Computed values

At the PBEsol on rescaled r2SCAN geometries level, F trapped at a vacancy of C in Ti2CN [I41/amd, No. 141] (remark: not checked against measurements; the lowest interstitial has a host atom off its site, which may take a high barrier to reach; in the undisturbed crystal it would dissolve less, bind to vacancies much more strongly and perhaps move faster; the lone vacancy reconstructs, with one N atom moved from its own site to a site of C) shows a base-10 logarithm of the number of vacancies per host atom needed to bind half of the fluorine atoms at 100 °C of -59.8, a base-10 logarithm of the number of vacancies per host atom needed to bind half of the fluorine atoms at 400 °C of -33.1 and a base-10 logarithm of the number of vacancies per host atom needed to bind half of the fluorine atoms at 800 °C of -20.7.

At the r2SCAN+rVV10//rev-vdW-DF2 level, CH3OH adsorbate on Ru(10-15) predosed with 1.2 dmpd per square nanometre (1.69 nm² cell, dmpd: 2,4-dimethylpentadienyl) (remark: the same calculation in rev-vdW-DF2 missed its lab check on clean surfaces) shows an adsorption energy (negative values indicate binding) of -1.11 eV.